We ran PET-OMAD-S (machine-learned potential) on InRhIrTi (I-4m2) (biaxial ε∥ = -0.5%, (001) plane) and found that its volume is 15.3 Å³ per atom.

When InCu2TlCl6 (R-3) is calculated with PBEsol, the bulk modulus is 22 GPa.

When Zn2La3Ba (P4mm) is calculated with HSE06, the volume is 34.2 Å³ per atom.

When MnCoSe2 (P-4m2) is calculated with HSE06 (remark: doubtful), the magnetic moment is 0.50 μB per atom.

When cubic potassium tantalate (+1% axial strain in the [111] direction) is calculated with DD-r2SCANH, the computed band gap is 4.16 eV. When KTaO3 (Pm-3m) is measured, the band gap is 3.5 eV (n-type).

When IrFe3N (Pm-3m) is calculated with LDA, the density of states within about 0.4 eV of the Fermi level is 1.093 states/eV per atom, the spin polarisation near the Fermi level is -19.92 % and the largest spin moment on one atom is 2.332 μB.

When IrNaS2 (R3m) is calculated with PBEsol (remark: without LO-TO splitting), the highest zone-center phonon is 344 cm⁻¹.

We ran PBEsol on Ag4PdCa (F-43m) (biaxially strained by +1% in the (111) plane, cell otherwise fixed) and found that its density of states within about 0.2 eV of the Fermi level is 0.268 states/eV per atom, its energy relative to the unstrained cell is 2.436 meV/atom and its mean in-plane stress, positive in tension is 2.041 GPa.

When SrCaSi (F-43m) is calculated with HSE06, the computed smallest direct gap is 0.945 eV.

When Ga4PBiSb2 (Pmm2) is calculated with PBEsol (remark: without LO-TO splitting), the highest zone-center phonon is 327 cm⁻¹.

We ran r2SCAN+SOC on PtScMg (Cmcm) and found that its volume is 18.6 Å³ per atom.

When Ni5SiAs (P4/mmm) is calculated with PET-OMat-S (machine-learned potential), the shear modulus (Hill average) is 73.95 GPa, the Young's modulus (Hill average) is 195.4 GPa, the elastic constant C11 is 256.2 GPa, the elastic constant C12 is 126.7 GPa, the elastic constant C13 is 158.7 GPa and the elastic constant C33 is 239.2 GPa.

When SrZnO2 (R-3m) (at 12 GPa) is calculated with PBEsol+D3(BJ)+U (remark: without LO-TO splitting), the highest zone-center phonon is 845 cm⁻¹.

When Ti2TaVGe2 (P-4m2) (on the lattice of Ti2ZrVGe2) is calculated with TPSS, the computed band gap is 0.00 eV.

We ran LDA on alpha-ThSi2-type LaSi2 (I41/amd) and found that its density of states within about 0.2 eV of the Fermi level is 0.468 states/eV per atom.

We ran r2SCAN+rVV10 on FeMn2CrTi2 (C2/m) (with the lattice vectors of Zr2CrMn2Fe) (remark: doubtful) and found that its density of states within about 0.2 eV of the Fermi level is 0.919 states/eV per atom, its spin polarisation near the Fermi level is -21.82 % and its largest spin moment on one atom is 3.338 μB.